Calculated properties

According to GFN1-xTB (tight binding), ordered Ge0.25Si0.75 (#160) has a volume of 23 Å^3/atom.
According to r2SCAN meta-GGA, NaHTeO4 (P21/c) has a volume of 13 Å^3/atom.
At the DFT-LDA level, L10 NiFe (#123) (uniaxially strained by +1% along [100], zero transverse strain) shows an electronic density of states near the Fermi level (within about 0.2 eV) of 0.668 states/eV per atom, a Fermi-surface average of v_F of 4.328 10⁵ m/s, a near-E_F spin polarization of -46.15 % and a max. atomic spin moment m_s of 2.591 μ_B. In the lab, unstrained Fe0.5Ni0.5 (alloy, Fm-3m) shows an ordered moment of 2.54 μB (single crystal, for Fe, 300 K, disordered, neutron scattering).
At the r2SCAN+rVV10 level, W4S4Se3Te (Pm) shows a unit cell dimension a of 5.626 Å, a cell length b of 3.267 Å, a cell length c of 13.15 Å, a ρ_calc of 8.440 g cm⁻³, an average distance from each atom to its closest neighbor of 2.462 Å and a cell angle beta (conventional cell) of 90.69 °.
At the PBEsol+D3(BJ) level, a sheet of BiSb3Te6 shows an ionization energy of 5.0 eV.
At the MACE-MPA-0 (machine-learned potential) level, RuFe4 (Fmmm) shows a modulus of rigidity (Hill average) of 72.56 GPa, a VRH-averaged elastic modulus E of 195.0 GPa, a VRH Poisson's ratio of 0.344, a polycrystalline longitudinal sound velocity of 5.945 km/s, a transverse acoustic velocity v_T in polycrystalline form of 2.900 km/s and a θ_D^el of 418.1 K.
At the r2SCAN meta-GGA level, Y2Sc5InN8 (#65) (sheared by +1.5% between the [010] and [001] axes) shows an average distance from each atom to its closest neighbor of 2.283 Å, a shortest bond length from Y to its first coordination sphere of 2.325 Å and a d_max from Y to its first coordination shell of 2.355 Å.
At the SevenNet-l3i5 (machine-learned potential) level, WMoC (#119) shows a modulus of rigidity (Hill average) of 77.11 GPa, a VRH-averaged elastic modulus E of 208.6 GPa, a c11 of 496.8 GPa, a c12 of 189.7 GPa, a c13 of 170.8 GPa and a c33 of 234.2 GPa.
At the PET-MAD-S 1.6 (machine-learned potential) level, Pb2ZrGeN4 (Cm) (-1% biaxial strain in the (100) plane) shows a volume of 16 Å^3/atom.
At the GFN1-xTB (tight binding) level, 21R-SiC (R3m) (+2.25% shear strain between [0001] and [1-100]) shows a hole effective mass (harmonic mean over directions) of 0.941 m₀. In experiments on unstrained SiC (4H, P63mc), the hole mass is 1 m_e (300 K).
According to PET-OMat-S (machine-learned potential), CoZnSiO4 (#74) (under biaxial strain of -2% in the (100) plane) has a volume of 10 Å^3/atom.
At the DFT (PBEsol) level, ordered Sn0.25Ge0.75 (#156) (sheared by +4.5% between the [1-100] and [11-20] axes) shows a strain energy E_s of 5.336 meV per atom and a stress in shear of 1.562 GPa.